Relaxed structures from a DFT study of these cases:
- bis(acetylacetonato)dicarbonylruthenium adsorbed on a full inhibitor layer of acetic acid (bound by AcOH → C2H3O2* + ½ H2; 7.6 per nm²) on bare Ru(0001)
- the reaction [C2H3O2]* + Ru(acac)2(CO)2 → [C2H3O2]Ru(acac)2(CO)* + CO (Ru(acac)2(CO)2 = bis(acetylacetonato)dicarbonylruthenium) at a full inhibitor layer of acetic acid (bound by AcOH → C2H3O2* + ½ H2; 7.6 per nm²) on bare Ru(0001)
- the reaction Ru(acac)2(CO)2 → Ru(acac)2(CO)* + CO* (Ru(acac)2(CO)2 = bis(acetylacetonato)dicarbonylruthenium) at a full inhibitor layer of acetic acid (bound by AcOH → C2H3O2* + ½ H2; 7.6 per nm²) on bare Ru(0001)
- the reaction Ru(acac)2(CO)2 → Ru(acac)(CO)2* + acac* (Ru(acac)2(CO)2 = bis(acetylacetonato)dicarbonylruthenium) at a full inhibitor layer of acetic acid (bound by AcOH → C2H3O2* + ½ H2; 7.6 per nm²) on bare Ru(0001)
- bis(acetylacetonato)dicarbonylruthenium adsorbed on a full inhibitor layer of acetic acid (bound by AcOH → C2H3O2* + ½ H2; 7.6 per nm²), less one molecule per cell, on bare Ru(0001)
- the reaction Ru(acac)2(CO)2 → Ru(acac)2(CO)* + CO* (Ru(acac)2(CO)2 = bis(acetylacetonato)dicarbonylruthenium) at a full inhibitor layer of acetic acid (bound by AcOH → C2H3O2* + ½ H2; 7.6 per nm²), less one molecule per cell, on bare Ru(0001)
- the reaction [C2H3O2]* + Ru(acac)2(CO)2 → [C2H3O2]Ru(acac)2(CO)* + CO (Ru(acac)2(CO)2 = bis(acetylacetonato)dicarbonylruthenium) at a full inhibitor layer of acetic acid (bound by AcOH → C2H3O2* + ½ H2; 7.6 per nm²), less one molecule per cell, on bare Ru(0001)
- the reaction Ru(acac)2(CO)2 → Ru(acac)(CO)2* + acac* (Ru(acac)2(CO)2 = bis(acetylacetonato)dicarbonylruthenium) at a full inhibitor layer of acetic acid (bound by AcOH → C2H3O2* + ½ H2; 7.6 per nm²), less one molecule per cell, on bare Ru(0001)

They can include metastable forms and reference structures, such as a clean host or a free molecule. Learned potentials proposed many of the starting structures, and made any amorphous part.

A slab (C36H50O30Ru101), relaxed in r2SCAN+rVV10 with the first 50 atoms held:
217
Lattice="13.485 0 0 -6.7425 11.6784 0 0 0 32.5" pbc="T T F"
Ru 0 1.557 6
Ru 2.697 1.557 6
Ru 5.394 1.557 6
Ru 8.091 1.557 6
Ru 10.788 1.557 6
Ru -1.349 3.893 6
Ru 1.348 3.893 6
Ru 4.045 3.893 6
Ru 6.742 3.893 6
Ru 9.439 3.893 6
Ru -2.697 6.229 6
Ru 0 6.229 6
Ru 2.697 6.229 6
Ru 5.394 6.229 6
Ru 8.091 6.229 6
Ru -4.046 8.564 6
Ru -1.349 8.564 6
Ru 1.348 8.564 6
Ru 4.045 8.564 6
Ru 6.742 8.564 6
Ru -5.394 10.9 6
Ru -2.697 10.9 6
Ru 0 10.9 6
Ru 2.697 10.9 6
Ru 5.394 10.9 6
Ru 1.348 0.779 8.126
Ru 4.045 0.779 8.126
Ru 6.742 0.779 8.126
Ru 9.439 0.779 8.126
Ru 12.136 0.779 8.126
Ru 0 3.114 8.126
Ru 2.697 3.114 8.126
Ru 5.394 3.114 8.126
Ru 8.091 3.114 8.126
Ru 10.788 3.114 8.126
Ru -1.349 5.45 8.126
Ru 1.348 5.45 8.126
Ru 4.045 5.45 8.126
Ru 6.742 5.45 8.126
Ru 9.439 5.45 8.126
Ru -2.697 7.786 8.126
Ru 0 7.786 8.126
Ru 2.697 7.786 8.126
Ru 5.394 7.786 8.126
Ru 8.091 7.786 8.126
Ru -4.046 10.121 8.126
Ru -1.349 10.121 8.126
Ru 1.348 10.121 8.126
Ru 4.045 10.121 8.126
Ru 6.742 10.121 8.126
Ru 0.004 1.561 10.25
Ru 4.049 3.889 10.247
Ru 2.687 6.223 10.243
Ru 5.388 6.223 10.247
Ru 1.349 8.566 10.25
Ru 4.045 8.569 10.242
Ru 2.7 1.552 10.255
Ru 5.4 1.555 10.257
Ru 8.09 1.556 10.254
Ru 10.793 1.561 10.258
Ru -1.347 3.892 10.256
Ru 1.351 3.897 10.254
Ru 6.748 3.895 10.259
Ru 9.443 3.888 10.265
Ru -2.705 6.23 10.252
Ru -0.003 6.23 10.252
Ru 8.091 6.222 10.255
Ru -4.044 8.558 10.256
Ru -1.35 8.567 10.257
Ru 6.748 8.566 10.252
Ru -5.403 10.895 10.261
Ru -2.696 10.897 10.259
Ru -0.005 10.898 10.259
Ru 2.696 10.903 10.255
Ru 5.4 10.907 10.251
Ru 5.392 7.781 12.235
Ru 1.353 0.749 12.29
Ru 4.074 0.793 12.293
Ru 6.776 0.751 12.299
Ru 9.483 0.795 12.299
Ru 12.142 0.779 12.291
Ru 0.038 3.113 12.296
Ru 2.68 3.119 12.287
Ru 5.395 3.091 12.291
Ru 8.099 3.121 12.297
Ru 10.823 3.139 12.306
Ru -1.37 5.446 12.282
Ru 4.038 5.445 12.272
Ru 9.4 5.44 12.307
Ru 1.335 5.482 12.296
Ru 6.684 5.472 12.306
Ru -2.693 7.796 12.3
Ru 0.022 7.775 12.287
Ru 2.732 7.801 12.277
Ru 8.082 7.785 12.287
Ru -4.065 10.145 12.301
Ru -1.367 10.095 12.307
Ru 1.337 10.134 12.292
Ru 4.045 10.103 12.279
Ru 6.726 10.075 12.307
O 12.008 0.756 14.34
O 8.13 3.296 14.347
O -1.452 5.334 14.334
O 4.108 5.456 14.322
O 0.176 7.647 14.342
O 7.951 7.85 14.343
O 1.401 0.577 14.35
O 6.959 0.57 14.359
O 9.762 0.849 14.361
O 4.229 0.944 14.355
O 5.343 2.891 14.351
O 0.269 3.099 14.361
O 2.51 3.143 14.351
O 11.015 3.338 14.393
O 9.139 5.307 14.37
O 6.341 5.6 14.417
O 1.294 5.704 14.368
O 2.999 7.925 14.353
O -2.628 7.962 14.353
O 6.654 9.683 14.394
O -1.481 9.896 14.371
O 4.018 9.916 14.352
O 1.282 10.278 14.363
O -4.165 10.354 14.388
C 10.894 0.829 14.921
C 4.852 1.881 14.923
C 1.392 3.104 14.932
C -1.926 4.336 14.937
C 8.542 4.339 14.922
C 5.199 5.478 14.945
C 0.79 6.714 14.926
C 7.272 8.723 14.94
C -2.088 8.942 14.933
C 3.55 8.902 14.928
C 0.79 11.287 14.937
C -4.738 11.328 14.951
C 10.913 0.877 16.421
C 5.032 1.776 16.408
C 1.402 3.099 16.433
C -1.832 4.391 16.433
C 8.321 4.413 16.405
C 5.093 5.34 16.44
C 0.913 6.832 16.419
C 7.153 8.563 16.431
C 3.694 8.825 16.424
C -2.167 8.955 16.433
C 0.882 11.332 16.434
C -4.716 11.404 16.45
H 6.399 7.8 16.628
H 2.782 0.455 16.742
H 4.992 0.734 16.712
H 5.991 2.205 16.689
H 7.41 3.879 16.659
H 5.213 4.285 16.679
H -0.782 4.449 16.709
H 8.254 5.455 16.709
H 3.898 7.8 16.726
H 0.916 7.884 16.699
H -3.14 8.578 16.744
H 1.062 0.079 16.815
H 7.555 0.677 16.791
H 11.875 1.251 16.767
H 10.095 1.496 16.786
H 0.522 2.59 16.82
H 2.302 2.621 16.807
H 1.402 4.135 16.778
H -2.324 5.301 16.774
H 4.101 5.645 16.769
H 1.826 6.347 16.76
H -1.397 8.293 16.836
H 4.494 9.482 16.754
H -2.019 9.96 16.823
H 1.823 10.895 16.756
H 4.029 11.543 16.801
H 4.244 2.323 16.927
H 11.21 3.517 16.901
H 9.151 3.938 16.927
H 0.054 6.354 16.894
H 8.095 8.213 16.851
H 2.758 9.127 16.893
H 6.848 9.489 16.909
H -4.466 10.45 16.904
H 0.065 10.744 16.859
H 5.871 5.892 16.962
H -3.664 6.766 17.843
H 5.826 11.012 18.297
C 9.701 6.475 18.888
H 8.642 6.25 19.033
H -3.193 5.581 19.079
O 4.34 0.383 19.161
H 4.611 10.095 19.229
C 5.453 10.782 19.293
O -4.11 8.668 19.613
H 11.845 0.042 19.73
C -3.408 7.619 19.778
C -3.046 11.366 19.809
O -5.797 10.812 19.936
C 6.57 10.239 20.137
H -1.847 6.51 20.677
C -2.363 7.459 20.694
Ru -4.071 10.277 20.906
H 5.274 8.85 21.066
C 6.289 9.22 21.056
C -1.923 8.392 21.641
O -2.411 9.544 21.869
C 7.174 8.65 21.977
C 2.528 0.002 22.112
O -5.085 8.955 22.127
H -0.348 7.061 22.298
H 0.02 8.799 22.408
C -0.758 8.043 22.524
H 7.283 6.674 22.749
H 5.633 7.339 22.747
O 2.431 0.872 22.854
C 6.683 7.573 22.901
H -1.079 8.072 23.566
H 6.839 7.888 23.934

A slab (C36H50O30Ru101), relaxed in r2SCAN+rVV10 with the first 50 atoms held:
217
Lattice="13.485 0 0 -6.7425 11.6784 0 0 0 32.5" pbc="T T F"
Ru 0 1.557 6
Ru 2.697 1.557 6
Ru 5.394 1.557 6
Ru 8.091 1.557 6
Ru 10.788 1.557 6
Ru -1.349 3.893 6
Ru 1.348 3.893 6
Ru 4.045 3.893 6
Ru 6.742 3.893 6
Ru 9.439 3.893 6
Ru -2.697 6.229 6
Ru 0 6.229 6
Ru 2.697 6.229 6
Ru 5.394 6.229 6
Ru 8.091 6.229 6
Ru -4.046 8.564 6
Ru -1.349 8.564 6
Ru 1.348 8.564 6
Ru 4.045 8.564 6
Ru 6.742 8.564 6
Ru -5.394 10.9 6
Ru -2.697 10.9 6
Ru 0 10.9 6
Ru 2.697 10.9 6
Ru 5.394 10.9 6
Ru 1.348 0.779 8.126
Ru 4.045 0.779 8.126
Ru 6.742 0.779 8.126
Ru 9.439 0.779 8.126
Ru 12.136 0.779 8.126
Ru 0 3.114 8.126
Ru 2.697 3.114 8.126
Ru 5.394 3.114 8.126
Ru 8.091 3.114 8.126
Ru 10.788 3.114 8.126
Ru -1.349 5.45 8.126
Ru 1.348 5.45 8.126
Ru 4.045 5.45 8.126
Ru 6.742 5.45 8.126
Ru 9.439 5.45 8.126
Ru -2.697 7.786 8.126
Ru 0 7.786 8.126
Ru 2.697 7.786 8.126
Ru 5.394 7.786 8.126
Ru 8.091 7.786 8.126
Ru -4.046 10.121 8.126
Ru -1.349 10.121 8.126
Ru 1.348 10.121 8.126
Ru 4.045 10.121 8.126
Ru 6.742 10.121 8.126
Ru 0.004 1.562 10.248
Ru 4.049 3.889 10.248
Ru 2.687 6.224 10.243
Ru 5.388 6.223 10.248
Ru 4.045 8.569 10.243
Ru 5.399 10.907 10.25
Ru 2.701 1.553 10.255
Ru 5.401 1.555 10.258
Ru 8.09 1.555 10.255
Ru 10.793 1.561 10.259
Ru -1.348 3.893 10.256
Ru 1.351 3.897 10.254
Ru 6.747 3.895 10.259
Ru 9.443 3.888 10.265
Ru -2.705 6.23 10.252
Ru -0.004 6.23 10.252
Ru 8.091 6.223 10.255
Ru -4.044 8.558 10.256
Ru -1.35 8.566 10.257
Ru 1.35 8.565 10.25
Ru 6.749 8.566 10.251
Ru -5.402 10.896 10.259
Ru -2.696 10.898 10.259
Ru -0.005 10.899 10.259
Ru 2.697 10.904 10.255
Ru 5.392 7.782 12.235
Ru 1.354 0.75 12.288
Ru 4.074 0.793 12.295
Ru 6.776 0.751 12.303
Ru 9.484 0.795 12.302
Ru 12.143 0.779 12.288
Ru 0.037 3.113 12.293
Ru 2.679 3.12 12.29
Ru 5.395 3.091 12.292
Ru 8.098 3.12 12.295
Ru 10.823 3.14 12.308
Ru -1.37 5.446 12.283
Ru 4.037 5.445 12.272
Ru 9.399 5.44 12.309
Ru 1.335 5.482 12.296
Ru 6.684 5.472 12.305
Ru -2.693 7.795 12.3
Ru 0.023 7.774 12.288
Ru 2.733 7.802 12.279
Ru 8.082 7.786 12.288
Ru -4.064 10.144 12.298
Ru -1.367 10.095 12.306
Ru 1.338 10.134 12.29
Ru 4.046 10.103 12.28
Ru 6.726 10.078 12.303
O 1.407 0.575 14.346
O 12.015 0.757 14.334
O 8.127 3.289 14.34
O -1.455 5.337 14.337
O 4.109 5.46 14.323
O 0.178 7.645 14.344
O 7.941 7.857 14.346
O 6.954 0.563 14.368
O 9.769 0.85 14.368
O 4.226 0.949 14.358
O 5.339 2.896 14.354
O 0.26 3.098 14.355
O 2.501 3.143 14.358
O 11.011 3.342 14.398
O 9.131 5.302 14.375
O 6.343 5.604 14.414
O 1.293 5.702 14.366
O 2.999 7.929 14.359
O -2.628 7.959 14.353
O 6.652 9.697 14.386
O -1.481 9.892 14.367
O 4.016 9.921 14.353
O 1.278 10.272 14.353
O -4.16 10.352 14.381
C 10.904 0.833 14.921
C 4.837 1.893 14.928
C 1.38 3.102 14.932
C -1.938 4.345 14.942
C 8.54 4.328 14.921
C 5.201 5.492 14.944
C 0.79 6.71 14.926
C 7.26 8.733 14.936
C -2.084 8.938 14.932
C 3.534 8.917 14.934
C -4.731 11.326 14.945
C 0.774 11.27 14.938
C 10.948 0.895 16.42
C 4.987 1.809 16.418
C 1.374 3.092 16.434
C -1.871 4.415 16.44
C 8.321 4.376 16.405
C 5.095 5.382 16.441
C 0.911 6.821 16.42
C 7.119 8.574 16.425
C 3.627 8.876 16.435
C -2.156 8.951 16.432
C 0.866 11.276 16.435
C -4.714 11.398 16.443
H 7.348 3.948 16.629
H 6.349 7.824 16.61
H 2.787 0.44 16.746
H 4.931 0.773 16.739
H 11.885 1.35 16.735
H 5.945 2.235 16.711
H 5.114 4.323 16.693
H -0.827 4.495 16.735
H 0.944 7.871 16.704
H -3.148 8.632 16.745
H 1.914 11.199 16.716
H 1.064 0.082 16.797
H 10.093 1.45 16.804
H 0.463 2.625 16.803
H 2.241 2.565 16.817
H 1.419 4.125 16.784
H -2.387 5.319 16.765
H 8.38 5.402 16.759
H 4.139 5.782 16.772
H 1.808 6.309 16.764
H 3.726 7.85 16.782
H -1.427 8.241 16.829
H 4.472 9.471 16.772
H -1.944 9.944 16.821
H 0.34 10.407 16.833
H 4.167 11.557 16.815
H 7.193 0.504 16.859
H 4.194 2.377 16.908
H 11.177 3.539 16.909
H 9.076 3.769 16.907
H 5.925 5.866 16.95
H 0.038 6.367 16.891
H 8.05 8.21 16.855
H 2.711 9.287 16.858
H 6.82 9.506 16.896
H -4.475 10.442 16.899
H -3.729 6.836 17.872
H 6.112 11.194 18.37
H -0.02 1.076 18.906
C 9.523 6.582 18.909
H 8.434 6.582 18.999
H 9.907 5.587 19.123
O -1.341 11.535 19.051
C 13.034 0.137 19.251
H 12.076 0.316 19.736
O -3.893 8.793 19.656
C -2.17 11.107 19.72
C -3.394 7.632 19.814
O -5.001 11.304 19.867
C -6.224 11.109 20.157
H -2.081 6.243 20.719
C -2.398 7.276 20.73
Ru -3.448 10.405 20.866
C 6.748 10.31 21.187
H 5.671 10.277 21.275
C -1.788 8.105 21.678
O -2.016 9.34 21.88
C 3.52 0.188 21.991
C 7.476 9.541 22.099
O -4.741 9.455 22.164
H -0.495 6.499 22.336
C -0.752 7.523 22.598
H 0.143 8.145 22.577
O 3.658 1.091 22.684
H 7.036 7.675 23.016
H 5.665 8.809 23.031
C 6.744 8.721 23.123
H -1.136 7.547 23.62
H 7.053 9.037 24.121

A slab (C36H50O30Ru101), relaxed in r2SCAN+rVV10 with the first 50 atoms held:
217
Lattice="13.485 0 0 -6.7425 11.6784 0 0 0 32.5" pbc="T T F"
Ru 0 1.557 6
Ru 2.697 1.557 6
Ru 5.394 1.557 6
Ru 8.091 1.557 6
Ru 10.788 1.557 6
Ru -1.349 3.893 6
Ru 1.348 3.893 6
Ru 4.045 3.893 6
Ru 6.742 3.893 6
Ru 9.439 3.893 6
Ru -2.697 6.229 6
Ru 0 6.229 6
Ru 2.697 6.229 6
Ru 5.394 6.229 6
Ru 8.091 6.229 6
Ru -4.046 8.564 6
Ru -1.349 8.564 6
Ru 1.348 8.564 6
Ru 4.045 8.564 6
Ru 6.742 8.564 6
Ru -5.394 10.9 6
Ru -2.697 10.9 6
Ru 0 10.9 6
Ru 2.697 10.9 6
Ru 5.394 10.9 6
Ru 1.348 0.779 8.126
Ru 4.045 0.779 8.126
Ru 6.742 0.779 8.126
Ru 9.439 0.779 8.126
Ru 12.136 0.779 8.126
Ru 0 3.114 8.126
Ru 2.697 3.114 8.126
Ru 5.394 3.114 8.126
Ru 8.091 3.114 8.126
Ru 10.788 3.114 8.126
Ru -1.349 5.45 8.126
Ru 1.348 5.45 8.126
Ru 4.045 5.45 8.126
Ru 6.742 5.45 8.126
Ru 9.439 5.45 8.126
Ru -2.697 7.786 8.126
Ru 0 7.786 8.126
Ru 2.697 7.786 8.126
Ru 5.394 7.786 8.126
Ru 8.091 7.786 8.126
Ru -4.046 10.121 8.126
Ru -1.349 10.121 8.126
Ru 1.348 10.121 8.126
Ru 4.045 10.121 8.126
Ru 6.742 10.121 8.126
Ru 0.004 1.562 10.242
Ru 4.048 3.89 10.243
Ru -2.705 6.228 10.25
Ru 2.687 6.223 10.238
Ru 1.349 8.569 10.246
Ru 4.05 8.565 10.24
Ru 2.704 1.551 10.256
Ru 5.399 1.554 10.255
Ru 8.092 1.554 10.251
Ru 10.791 1.559 10.258
Ru -1.348 3.893 10.255
Ru 1.351 3.896 10.25
Ru 6.75 3.9 10.252
Ru 9.444 3.891 10.264
Ru -0.005 6.23 10.251
Ru 5.389 6.225 10.251
Ru 8.09 6.225 10.263
Ru -4.048 8.563 10.256
Ru -1.352 8.568 10.254
Ru 6.747 8.57 10.265
Ru -5.406 10.888 10.269
Ru -2.701 10.897 10.265
Ru -0.006 10.899 10.258
Ru 2.697 10.905 10.256
Ru 5.41 10.9 10.258
Ru 5.402 7.783 12.249
Ru 1.354 0.753 12.279
Ru 4.082 0.799 12.311
Ru 6.776 0.756 12.293
Ru 9.487 0.795 12.312
Ru 12.143 0.78 12.279
Ru 0.039 3.113 12.292
Ru 2.679 3.122 12.285
Ru 5.397 3.097 12.278
Ru 8.097 3.119 12.284
Ru 10.825 3.136 12.307
Ru -1.372 5.444 12.286
Ru 4.037 5.446 12.27
Ru 9.396 5.441 12.315
Ru 1.334 5.482 12.292
Ru 6.685 5.475 12.307
Ru -2.695 7.794 12.289
Ru 0.025 7.775 12.282
Ru 2.73 7.801 12.267
Ru 8.088 7.777 12.286
Ru -4.07 10.144 12.31
Ru -1.372 10.096 12.306
Ru 1.334 10.139 12.295
Ru 4.041 10.098 12.269
Ru 6.733 10.054 12.365
O 1.403 0.599 14.311
O 6.937 0.589 14.341
O 12.029 0.745 14.298
O 5.344 2.953 14.317
O 0.265 3.1 14.349
O 2.503 3.16 14.343
O 8.131 3.263 14.315
O -1.46 5.325 14.341
O 4.109 5.487 14.315
O 0.172 7.637 14.33
O -2.598 7.928 14.33
O 2.953 7.934 14.323
O 3.962 9.926 14.305
O 9.786 0.826 14.383
O 4.244 1.001 14.396
O 11.014 3.327 14.387
O 9.121 5.28 14.387
O 6.34 5.63 14.397
O 1.289 5.697 14.357
H 8.519 7.97 14.419
O -1.48 9.875 14.361
O 1.24 10.287 14.37
O -4.161 10.379 14.377
O 6.59 9.7 14.5
C 10.93 0.754 14.919
C 4.828 1.981 14.934
C 1.387 3.105 14.926
C -1.94 4.328 14.943
C 8.573 4.271 14.926
C 5.193 5.595 14.941
C 0.772 6.698 14.921
C -2.019 8.881 14.923
C 3.453 8.941 14.903
C 0.701 11.277 14.935
C -4.736 11.359 14.933
C 8.013 7.968 15.398
H 7.522 7.006 15.532
C 7.025 9.08 15.521
H 8.797 8.067 16.15
C 11.054 0.665 16.406
C 4.96 2.048 16.427
C 1.389 3.08 16.425
C 8.436 4.223 16.414
C -1.876 4.377 16.442
C 5.097 5.769 16.427
C 0.847 6.793 16.416
C -1.998 8.832 16.415
C 3.516 8.954 16.385
C 0.623 11.303 16.433
C -4.734 11.461 16.418
H 4.831 11.414 16.646
H 2.709 0.563 16.704
H 11.69 1.481 16.748
H 6.016 2.179 16.664
H 7.385 4.08 16.654
H -0.831 4.385 16.742
H 5.365 6.797 16.691
H 0.934 7.838 16.707
H 4.545 9.145 16.681
O 6.604 9.397 16.677
H -0.426 11.366 16.719
H 1.018 0.065 16.773
H 7.869 0.519 16.803
H 0.541 2.503 16.789
H 2.315 2.659 16.803
H 4.429 2.928 16.792
H 8.969 3.347 16.787
H 1.309 4.107 16.786
H -2.338 5.302 16.786
H 4.078 5.576 16.755
H 1.696 6.227 16.792
H -0.075 6.398 16.845
H -2.261 7.836 16.768
H 3.179 8.015 16.809
H -1.017 9.122 16.784
H -2.732 9.541 16.797
H 2.921 9.781 16.769
H 10.09 0.702 16.908
H 4.58 1.156 16.917
H 11.114 3.525 16.896
H 8.8 5.124 16.894
H 1.066 10.413 16.872
H -4.449 10.532 16.894
H 5.793 5.12 16.953
C 7.275 7.148 18.685
Ru 6.908 8.919 18.741
O -4.568 9.381 18.696
O 7.532 6.019 18.785
H -2.386 10.731 18.804
H -0.507 1.777 18.928
O 4.903 8.582 18.96
O 6.636 10.974 19.014
H 2.453 8.115 19.061
H -1.903 9.083 19.184
C 4.091 9.446 19.416
C 5.542 11.491 19.402
C 2.557 1.27 19.574
H 11.341 1.752 19.637
C -2.458 9.946 19.559
C 4.339 10.81 19.622
C 12.33 1.296 19.662
C 2.729 8.903 19.761
C -3.901 9.565 19.765
H 1.965 9.68 19.767
H 3.506 11.403 19.979
H -1.992 10.287 20.482
O 2.184 1.29 20.636
H -0.717 1.473 20.648
H 2.768 8.454 20.758
O 6.838 8.844 20.758
C -4.363 9.444 21.081
C 7.831 9.111 21.504
H -3.643 9.65 21.86
C 7.53 9.041 22.975
H 7.266 8.015 23.237
H 6.661 9.662 23.195
H -5.113 9.361 23.585

A slab (C35H50O29Ru101), relaxed in r2SCAN+rVV10 with the first 50 atoms held:
215
Lattice="13.485 0 0 -6.7425 11.6784 0 0 0 32.5" pbc="T T F"
Ru 0 1.557 6
Ru 2.697 1.557 6
Ru 5.394 1.557 6
Ru 8.091 1.557 6
Ru 10.788 1.557 6
Ru -1.349 3.893 6
Ru 1.348 3.893 6
Ru 4.045 3.893 6
Ru 6.742 3.893 6
Ru 9.439 3.893 6
Ru -2.697 6.229 6
Ru 0 6.229 6
Ru 2.697 6.229 6
Ru 5.394 6.229 6
Ru 8.091 6.229 6
Ru -4.046 8.564 6
Ru -1.349 8.564 6
Ru 1.348 8.564 6
Ru 4.045 8.564 6
Ru 6.742 8.564 6
Ru -5.394 10.9 6
Ru -2.697 10.9 6
Ru 0 10.9 6
Ru 2.697 10.9 6
Ru 5.394 10.9 6
Ru 1.348 0.779 8.126
Ru 4.045 0.779 8.126
Ru 6.742 0.779 8.126
Ru 9.439 0.779 8.126
Ru 12.136 0.779 8.126
Ru 0 3.114 8.126
Ru 2.697 3.114 8.126
Ru 5.394 3.114 8.126
Ru 8.091 3.114 8.126
Ru 10.788 3.114 8.126
Ru -1.349 5.45 8.126
Ru 1.348 5.45 8.126
Ru 4.045 5.45 8.126
Ru 6.742 5.45 8.126
Ru 9.439 5.45 8.126
Ru -2.697 7.786 8.126
Ru 0 7.786 8.126
Ru 2.697 7.786 8.126
Ru 5.394 7.786 8.126
Ru 8.091 7.786 8.126
Ru -4.046 10.121 8.126
Ru -1.349 10.121 8.126
Ru 1.348 10.121 8.126
Ru 4.045 10.121 8.126
Ru 6.742 10.121 8.126
Ru 0.003 1.561 10.244
Ru 4.048 3.889 10.239
Ru 2.685 6.225 10.236
Ru 5.39 6.226 10.245
Ru 1.349 8.569 10.248
Ru 4.049 8.567 10.243
Ru 2.703 1.551 10.254
Ru 5.4 1.552 10.254
Ru 8.093 1.555 10.253
Ru 10.791 1.559 10.261
Ru -1.349 3.893 10.257
Ru 1.35 3.896 10.251
Ru 6.751 3.897 10.251
Ru 9.443 3.892 10.267
Ru -2.705 6.229 10.253
Ru -0.006 6.23 10.251
Ru 8.091 6.226 10.261
Ru -4.045 8.56 10.253
Ru -1.352 8.566 10.256
Ru 6.745 8.57 10.264
Ru -5.408 10.889 10.264
Ru -2.699 10.898 10.26
Ru -0.004 10.899 10.258
Ru 2.698 10.904 10.26
Ru 5.407 10.9 10.262
Ru 5.399 7.782 12.246
Ru 1.357 0.752 12.276
Ru 4.082 0.797 12.307
Ru 6.777 0.756 12.294
Ru 9.487 0.794 12.316
Ru 12.141 0.781 12.285
Ru 0.038 3.112 12.293
Ru 2.678 3.122 12.285
Ru 5.396 3.094 12.274
Ru 8.098 3.123 12.292
Ru 10.823 3.138 12.309
Ru -1.373 5.445 12.287
Ru 4.036 5.444 12.258
Ru 9.394 5.446 12.319
Ru 1.333 5.481 12.292
Ru 6.684 5.47 12.297
Ru -2.697 7.797 12.3
Ru 0.023 7.775 12.285
Ru 2.73 7.799 12.272
Ru 8.089 7.781 12.282
Ru -4.069 10.139 12.292
Ru -1.371 10.097 12.303
Ru 1.334 10.138 12.297
Ru 4.042 10.094 12.285
Ru 6.728 10.06 12.364
O 1.432 0.591 14.308
O 6.939 0.587 14.342
O 12.025 0.755 14.31
O 5.343 2.945 14.314
O 2.502 3.155 14.343
O 8.132 3.282 14.329
O -1.463 5.329 14.34
O 4.108 5.467 14.29
O 0.165 7.635 14.333
O 2.956 7.917 14.334
O 3.964 9.908 14.337
O -4.153 10.356 14.34
O 9.782 0.827 14.384
O 4.244 0.993 14.396
O 0.263 3.09 14.351
O 11.007 3.334 14.388
O 9.117 5.302 14.397
O 6.343 5.582 14.373
O 1.281 5.693 14.356
H 7.739 7.501 14.37
O -2.623 7.961 14.354
O -1.478 9.892 14.357
O 1.239 10.284 14.37
O 6.589 9.814 14.496
C 10.925 0.776 14.928
C 4.826 1.974 14.932
C 1.385 3.09 14.926
C -1.944 4.333 14.945
C 8.561 4.299 14.937
C 5.197 5.546 14.913
C 0.759 6.69 14.921
C -2.046 8.924 14.936
C 3.448 8.922 14.926
C -4.717 11.333 14.909
C 0.694 11.27 14.935
C 7.823 7.952 15.374
H -4.626 8.258 15.511
C 6.914 9.131 15.515
H 7.585 7.16 16.081
C 11.027 0.726 16.419
C 4.957 2.048 16.426
C 1.393 3.039 16.426
C 8.407 4.26 16.428
C -1.878 4.382 16.442
C 5.098 5.719 16.39
C 0.822 6.773 16.417
C -2.025 8.917 16.434
C 3.458 8.926 16.417
C 0.601 11.285 16.432
C -4.718 11.383 16.392
H 5.24 6.775 16.623
H 1.056 0.042 16.748
H 2.783 0.414 16.72
H 11.797 1.423 16.745
H 6.015 2.162 16.662
H 7.376 3.995 16.652
H -0.834 4.44 16.739
H 4.109 5.422 16.732
H 0.965 7.808 16.718
O 6.495 9.473 16.665
H -0.446 11.39 16.708
H 4.624 11.41 16.716
H 7.885 0.472 16.816
H 0.515 2.512 16.791
H 2.296 2.554 16.784
H 4.438 2.938 16.784
H 9.031 3.455 16.818
H 1.383 4.063 16.806
H -2.383 5.284 16.792
H 1.639 6.162 16.797
H -0.124 6.428 16.835
H 3.138 7.97 16.815
H -2.609 8.092 16.834
H -0.992 8.831 16.766
H 4.457 9.169 16.771
H 2.793 9.712 16.773
H -2.414 9.865 16.806
H -4.504 10.413 16.825
H 10.076 0.961 16.892
H 4.567 1.162 16.919
H 11.158 3.504 16.893
H 5.873 5.183 16.929
H 8.675 5.201 16.901
H 0.994 10.371 16.867
O 9.174 7.227 18.46
C 8.245 7.926 18.539
Ru 6.791 8.986 18.735
O 5.5 7.395 18.786
O -5.617 10.709 18.92
H 2.798 6.008 18.969
H 2.787 11.498 18.955
O 5.188 10.279 19.09
H 1.534 1.547 19.322
H 4.391 5.296 19.318
C 4.362 7.437 19.348
H 3.087 0.732 19.431
C 3.704 6.099 19.574
C 4.064 9.907 19.553
C 3.656 8.584 19.742
C 2.129 0.871 19.938
C 3.111 11.023 19.885
C -5.321 11.223 20.041
H 2.681 8.423 20.184
H 2.232 10.674 20.425
H 10.372 0.106 20.468
H 3.401 6 20.618
O 6.742 8.682 20.734
H 2.305 1.325 20.911
C -5.579 10.685 21.307
C 7.229 9.492 21.583
H -5.243 11.26 22.159
C 7.022 9.074 23.012
H 7.504 8.109 23.177
H 5.955 8.934 23.193
H 7.419 9.8 23.717
